Computed values

Task: estimate the r2SCAN on r2SCAN+rVV10 geometries result for a Zr atom (in C9H24N3Zr; bonded to 3 N, and to 2 O of the surface) of the adsorbed product of the step O-H* + Zr(NEtMe)4 → O-Zr(NEtMe)3* + HNEtMe on hydroxyl-terminated hexagonal La2O3(0001) with a surface OH density of 10.0 nm⁻² (surface concentration Γ = 0.83 nm⁻²) (remark: one of several forms of this termination; the surface is metastable, as it has a lower form; the product may have lower forms).
Answer: ground-state Bader charge of Zr 2.46 e

Task: estimate the r2SCAN result for an O atom (bonded to 4 Ga; 3.10 Å from the defect) at interstitial H (charge -1; as H on metal; nearest metals Ga at 1.6 Å, Ga at 1.7 Å, Ga at 2.8 Å, Ga at 3.0 Å and Ga at 3.1 Å) in amorphous gallium zinc oxide with an atomic Ga:Zn ratio of 5:1 (remark: such values missed their lab check; a learned potential made the glass; usually not the lowest form at this charge).
Answer: ¹⁷O C_Q -1.42 MHz and asymmetry η_Q of the quadrupole coupling tensor 0.44

Task: estimate the dielectric-dependent range-separated hybrid r2SCAN result for Si on Se's site in free-standing monolayer 1T-ZrSe2 (remark: depends on the cell's size; such values missed their lab check).
Answer: (0/2−) charge transition level above the VBM 1.30 eV, (0/2−) charge transition level below the CBM 0.52 eV and (0/-2) charge transition level relative to the vacuum level -5.20 eV

Q: What does r2SCAN+rVV10 give for Zn 5-atom cluster on α-cristobalite SiO2(101) with 4.9 F per square nanometre (most stable three-dimensional or standing geometry)?
A: The minimum Zn-Zn interatomic distance in the cluster is 2.56 angstrom, the shortest bond length to surface F is 3.22 angstrom, the overall charge state of the cluster from Bader charge analysis is 0.13 e, the cluster-projected net spin moment, Hirshfeld scheme is 0.0 Bohr magnetons and the adhesion energy relative to the free cluster frozen in its supported geometry (positive = bound) is 0.45 eV.

Task: estimate the r2SCAN result for an ordered alloy with silicon at a site fraction x = 1/16 on the germanium sublattice of germanium (Ge) in Fd-3m (neutral Ge15Si supercell, space group R3m, uniaxial tension along [111], all other stress components relaxed) (remark: not checked against measurements; earlier instabilities weren't tested).
Answer: ideal tensile strength (first maximum of the true stress) 15.0 GPa, engineering strain at the peak of the tensile stress–strain curve 17.5 % and solute-induced relative change in the host's ideal strength in tension 3.0 %

Task: estimate the RPBE on rescaled r2SCAN geometries result for the C(i) defect in cubic trimolybdenum silicide (Mo3Si) in Pm-3n (ground-state configuration, C adjacent to 1 Si and 1 Mo, for CH4 reacting to give dissolved C and free H2) (remark: not checked against measurements).
Answer: dissolution energy neglecting zero-point vibrations 4.80 eV and solution energy with zero-point vibrational energy (ZPVE) evaluated at the r2SCAN level 4.25 eV

Q: What does r2SCAN give for a regular Si-N bond near the interface of nitrided SiO2 on the polar faces of 4H-SiC (0.3 Å into the amorphous SiO2 from interface 1, the Si face, (0001), of 4H-SiC against nitrided SiO2, total charge 0, reaction: among the atoms of Si-N + HCl, a step that breaks Si-C and Cl-H and forms Si-Cl, Si-C and N-H) (remark: one path at one site in one model; not checked against measurements)?
A: The energy change from the isolated neutral site and gaseous HCl to the final state is 0.32 eV.

Q: What does ωB97X-D3(BJ) give for the transition state of the gas-phase ligand exchange PtH(CH3)(cod) + AlH3 → PtH2(cod) + AlH2(CH3) (singlet path, step 1 of 2; cod: 1,5-cyclooctadiene)?
A: The r(Pt–C) of the scissile bond is 2.11 angstrom, the MBO(Pt–C) for the bond broken during the reaction is 0.76, the r(Al–H) of the scissile bond is 1.63 angstrom, the MBO(Al–H) for the bond broken during the reaction is 0.76, the Pt–H separation for the bond created by the reaction is 2.45 angstrom and the MBO of the Pt–H bond that forms in the reaction is 0.14.

Task: estimate the PBEsol result for the band of the bend of SiH bonded to three Si (the lower in wavenumber of 2 such; one mode per cell) beside the reacting site before the step SiH3CH3(g) → SiH2CH3* + H* (at two bonded surface atoms (bare Si and bare Si)) on (110)-oriented silicon with hydrogen surface termination outside the reaction site (A_cell = 1.3 nm²).
Answer: vibrational frequency in the harmonic approximation 550 cm-1

Task: estimate the DD-r2SCAN + one-dimensional multiphonon theory with HSE06 coupling result for the Co(In) defect in bixbyite indium oxide in Ia-3 (In site type: 6 × O at mean 2.18 Å, spin polarization 3 μB at q = +1 and 4 μB at q = 0, metastable minimum used for q = +1) (remark: other routes probably dominate; such values missed their lab check badly, and real capture can be far faster).
Answer: electron capture cross section by direct multiphonon emission at 300 K for the defect in charge state +1 3.3e-20 cm²

Q: What does PBEsol ΔSCF on r2SCAN+rVV10 geometries give for an O atom (bonded to C and Si; accepting an H bond from O) of intact adsorbed SiPh(OMe)3 on a-Al2O3 with OH coverage of 7.2 nm⁻² (surface concentration Γ = 0.45 nm⁻²) (remark: its lab check passed, but had no case like this; one small patch, and a learned potential made the glass; the surface is metastable, as it has a lower form)?
A: The O 1s core ionization energy (relative to the vacuum level of the surface with no adsorbate, calibrated using one experimental peak) is 538.28 eV and the O 1s chemical shift referenced to the substrate's own O 1s line is 2.24 eV.

Task: estimate the HSE06 result for a single O vacancy in the near-interface region of an amorphous Al2O3/(-201)-oriented β-Ga2O3 structure (1.1 Å from interface 1 in a-Al2O3, coordinated by 3 Al) (remark: one site in one model).
Answer: net spin moment, q = +2 0.00 Bohr magnetons and minimum aluminum–aluminum separation across the vacancy in the +2 charge state 3.40 angstrom

Task: estimate the r2SCAN+rVV10//rev-vdW-DF2 result for Al(CH3)2 adsorbed on the Al-terminated Al3Ti(110) surface pre-covered by 15.0 F nm⁻² (lateral cell area: 1.4 nm²) (remark: the same calculation in rev-vdW-DF2 missed its lab check on clean surfaces; the surface itself rearranges; the layer has a lower arrangement that the search missed; may include a further rebuilding of the surface).
Answer: ΔE_f (vs. Al(s), CH4(g), H2(g)) -0.08 eV

Q: What does HSE06 give for Al on Ti's site next to interstitial H in rutile TiO2 in P42/mnm (charge +1, spin 1/2, about C1 symmetry, nucleus: H with 1 O at 0.98 Å, part of the defect, 2.89 Å from the atom with the most spin)?
A: The isotropic ¹H HFCC a_iso is 0.24 MHz, the ¹H dipolar hyperfine coupling T (A∥ = a_iso + 2T) is 2.69 MHz and the spin density integrated over the atom's Voronoi cell is 0.000 electrons.

Q: What does r2SCAN+rVV10 give for an isolated S adatom on Hf(0001) (remark: this method missed its lab check on barriers; the slab's magnetism may be an artefact)?
A: The hopping diffusion barrier E_hop along the lowest-barrier direction is 0.298 eV.

Task: estimate the r2SCAN+rVV10 result for the reaction Si-Si + HBr → Si-Br + H-Si of one molecule with one Si-Si bond in amorphous SiO_x (x = 1.75) in a supercell of composition Si40O70 (one typical bond, r = 2.32 Å, attacked Si with CN_O = 3 and CN_Si = 1, leaving Si with CN_O = 2 and CN_Si = 2, leaving-atom angles to the bond 106°/106°/117°) (remark: the glass is a bond-switching model; other bonds change too).
Answer: ΔZPE‡ relative to the separated gas molecule and glass host 0.03 eV and ΔE_ZPE for the reaction (starting from the free gas and the empty glass) 0.10 eV